First-principles data

Q: What does r²SCAN give for the Pt2Ga3/α-Ga2O3 (0001) interface?
A: The areal energy density of the interface is 1.14 J/m2.